Computed values

According to HSE, Os on Si's site in 4H-SiC (P63mc) (4H polytype, charge +1, spin 1/2, on the quasi-cubic site of Si, about Cs symmetry, nucleus: Si with 4 C at 1.87 to 1.91 Å, 3.09 Å from the atom with the most spin, mean of 2 alike) has a Voronoi spin population of the atom of 0.018 electrons, an atomic s spin population ρs (PAW sphere) of 0.004 electrons, a site-projected net spin of p character (PAW sphere) of 0.011 electrons and a d-orbital spin population in the atom's PAW sphere of 0.002 electrons.
At the HSE level, Zn on In's site next to a vacancy of In in bixbyite In2O3 (Ia-3) (on the In site with 6 O neighbours at a mean 2.18 Å and the In site with 6 O neighbours at a mean 2.19 Å, net spin 0 μB at charge -2 and 1 μB at charge -3, in a metastable form at charge -2) (remark: one charge is never the lowest (negative U); the pair isn't bound at some charges) shows a (2−/3−) charge transition level above the VBM of 2.39 eV and a (2−/3−) charge transition level below the CBM of 0.22 eV.
According to r2SCAN molecular dynamics, a recoiling O atom in InGaZnO4 (layered, Ga/Zn-ordered structure, axes b < a < c, bonded to 3 In and 1 Zn, 182-atom cell at 0 K, kicked about 3° off [010], 43° from pointing at a bonded neighbour, on a line that passes 0.2 Å from the O atom 3.3 Å ahead, one trajectory after a recoil of 14.3 eV) (remark: may be off, as a trajectory didn't conserve energy well; may depend on the k-points and the cell's size) has an E_pot(t = 2.57 fs) − E_pot(perfect crystal) of 0.60 eV, an E_pot(t = 4.29 fs) − E_pot(perfect crystal) of 1.67 eV, an E_pot(t = 6.02 fs) − E_pot(perfect crystal) of 3.15 eV, an E_pot(t = 8.77 fs) − E_pot(perfect crystal) of 4.94 eV, an E_pot(t = 12.86 fs) − E_pot(perfect crystal) of 5.02 eV and an E_pot(t = 18.41 fs) − E_pot(perfect crystal) of 6.21 eV.
At the CCSD(T)//ωB97X-D3(BJ) level, gas-phase protolytic ligand exchange between RhCl3 and (CH3)2NNH2 forming Rh(CH3N(CH3)NH)Cl2 and HCl (remark: the same calculation in ωB97M-V missed its lab check on transition metals' reaction enthalpies; a ground state's spin is unsure) shows an enthalpy of reaction at 298 K of -132.5 kJ mol⁻¹.
At the binary-encounter-Bethe (BEB) theory on G0W0 levels//ωB97X-D3(BJ) level, gaseous GeEtCl3 (name: trichloro(ethyl)germane) (remark: not checked against measurements) shows an electron energy at the peak of the ionisation cross section of 69 eV.
According to DD-r2SCAN, F on O's site next to Sn on Si's site in alpha-quartz SiO2 (P3221) (in its lowest form at each charge) (remark: not checked against measurements) has a V_rel (q = +1, EF = VBM) of 6.3 Å^3, a relaxation volume of the defect with charge +1, electron chemical potential at the CBM of 27.0 Å^3, a biaxial strain coefficient of the formation energy ((001) plane, tensile strain positive) in charge state +1, Fermi energy at the valence-band maximum of -27 meV/%, a rate of change of the formation energy with uniaxial-stress tensile strain along [100], q = +1, Fermi energy at the valence band edge, lowest value over orientations of -68 meV/% and a strain coefficient of the formation energy (tension positive) for uniaxial loading along [100] with free lateral relaxation, most positive over orientations, charge +1, Fermi level at EV of 59 meV/%.
At the GGA-PBEsol level, Y-doped tetragonal (P42/nmc) HfO2 with Y on 12.5% of cation sites and compensating vacancies on 3.12% of O sites (-2% biaxial strain relative to the polar phase's (111) plane, lowest-energy orientation for this phase, one Hf28Y4O62 SQS cell) (remark: not checked against measurements; the tetragonal cell is distorted, and is tetragonal only on average) shows a direction-averaged optical permittivity of 5.03.
At the r2SCAN+rVV10 level, Mn diffusion along the coincidence interface of Cu(111) with two sheets of 2H-MoS2 (19:12 supercell match, relative rotation 6.6°, with the strain (-0.2% and -0.2%) applied to MoS2) (remark: the same calculation in r2SCAN missed its lab check; an idealized interface) shows a migration energy of the Mn–vacancy pair on Cu sites along [-101] of 0.89 eV, a migration energy of the Mn–vacancy pair on Cu sites along [1-21] of 0.89 eV, a manganese interstitial or interstitialcy migration barrier in the [-101] direction of 1.06 eV and a manganese interstitial or interstitialcy migration barrier in the [1-21] direction of 1.06 eV.